compound, symmetry, system, theory, calculated energy gap [eV]
ordered Mg0.5Cd0.25Zn0.25Se, "P3m1, no. 156", "(11-20) facet, t_film = 8.3 Å", r²SCAN+D3(BJ)-ATM, 2.63